DFT results

Q: What does r²SCAN+rVV10 give for the (11-20) surface of In3AlO6 (space group P-6m2) (3.4 Å film)?
A: The electron affinity (EA) is 4.7 eV.

Q: What does GGA-PBEsol give for the (101) surface of K2MnCl4Br2 (space group I4/mmm) (22.6 Å film)?
A: The electron affinity (EA) is 5.4 eV.

Q: What does r²SCAN+SOC give for a (001)-oriented surface of tetragonal thallium periodate (space group I4₁/a, #88) (12.6 Å film)?
A: The electron affinity (EA) is 5.1 eV.

Task: estimate the r²SCAN+D3(BJ) result for a nanosheet of monoclinic SbAsO₃ (space group P2₁/c, #14) (1 layer).
Answer: electron affinity (EA) 1.7 eV

Task: estimate the HSE06+D3(BJ) result for a sheet of Hf2Zr2S7Se (space group Cm) (2 layers).
Answer: electron affinity (EA) 5.0 eV

Task: estimate the HSE06 hybrid DFT result for the (010) surface of Ag2SnTiS4 (space group Pmn21) (13.1 Å film).
Answer: electron affinity (EA) 4.1 eV

Q: What does DFT-LDA give for a (100)-oriented surface of tetragonal AgBiSTe (space group P4/nmm, #129) (9.4 Å film)?
A: The electron affinity (EA) is 5.0 eV.

Q: What does DFT-LDA give for a sheet of ZrSn2S5Se (space group Cm) (1 layer)?
A: The electron affinity (EA) is 5.9 eV.